DFT results

a free-standing (-111) film of 6 cation layers cut from monoclinic (P21/c) HfO2, bare by r2SCAN+rVV10 (remark: not checked against measurements) => mean metal–ligand bond distance ⟨d⟩ in metal layer 1 numbered from the surface and averaged over the two faces 2.106 Å, mean metal–ligand bond distance ⟨d⟩ in metal layer 2 numbered from the surface and averaged over the two faces 2.125 Å, mean metal–ligand bond distance ⟨d⟩ in metal layer 3 numbered from the surface and averaged over the two faces 2.124 Å
a free-standing (100) film of 6 cation layers cut from non-polar orthorhombic (Pbcn) ZrO2, indexed on a 5.0 × 5.6 × 5.2 Å cell, bare by r2SCAN+rVV10 (remark: not checked against measurements; the Pbcn crystal isn't quite a minimum; it may have no barrier to the lower form; only metastable) => average bond length d$_{avg}$ in cation layer 1 counted from the side where the vacuum level is higher 2.069 Å, average bond length d$_{avg}$ in cation layer 2 counted from the side where the vacuum level is higher 2.114 Å, average bond length d$_{avg}$ in cation layer 3 counted from the side where the vacuum level is higher 2.137 Å, average bond length d$_{avg}$ in cation layer 4 counted from the side where the vacuum level is higher 2.134 Å, average bond length d$_{avg}$ in cation layer 5 counted from the side where the vacuum level is higher 2.161 Å, average bond length d$_{avg}$ in cation layer 6 counted from the side where the vacuum level is higher 2.070 Å
substrate-free Hf$_{0.5}$Zr$_{0.5}$O$_{2}$ film with a thickness of 8 cation layers, cut parallel to the (011) plane of the polar Pca21 crystal, polarization along the c axis, alternating Hf/Zr layers, coverage of 3 H$_{2}$O per 37 Å² on each surface by r2SCAN+rVV10 (remark: not checked against measurements) => mean bond length in cation plane 1 from the P+ surface 2.125 Å, mean bond length in cation plane 2 from the P+ surface 2.137 Å, mean bond length in cation plane 3 from the P+ surface 2.129 Å, mean bond length in cation plane 4 from the P+ surface 2.128 Å, mean bond length in cation plane 5 from the P+ surface 2.122 Å, mean bond length in cation plane 6 from the P+ surface 2.132 Å